First-principles data

The (110) surface of Mn4Co3Ni (P4/mmm) (6.0 Å film) was studied in r²SCAN, where its electronic DOS in a window of about ±0.2 eV centered on the Fermi energy equals 0.477 states/eV per atom, its spin polarization near the Fermi level equals -8.57 % and its largest atomic spin magnetic moment equals 3.849 μ_B. Pd5S2 (C2/c) was studied in PET-OMAD-S (machine-learned potential), where its softest optical mode frequency at q = 0 (negative if unstable) equals 57.61 cm⁻¹. Within PBEsol, the (10-10) facet of Zr6CuTe2 (P-62m) (13.1 Å thick film) is found to have a computed bandgap of 0.00 eV. Within HSE06, Y3Au2Ge4 (C2/m) is found to have an electronic DOS in a window of about ±0.2 eV centered on the Fermi energy of 0.298 states/eV per atom. Within PBEsol, a neutral Ti interstitial (Ti_i) in Ti4N3 (Cmmm) (28-atom host supercell) is found to have an electronic DOS in a window of about ±0.4 eV centered on the Fermi energy of 0.483 states/eV per atom. Within CAM-B3LYP, Dion–Jacobson layered perovskite CsSr2Nb3O10 is found to have a computed largest gap near EF of 6.008 eV and a computed energy gap between occupied and unoccupied states of 6.008 eV. Within AM05, Nb4W3C3N4 (P3m1) is found to have an electronic DOS in a window of about ±0.4 eV centered on the Fermi energy of 0.193 states/eV per atom. Si substituting for Bi in Mg2BiPO6 (Cmcm) (1 in 4) was studied in PBEsol, where its net spin magnetisation per cell equals 1 μ_B and its largest atomic spin magnetic moment equals 0.175 μ_B.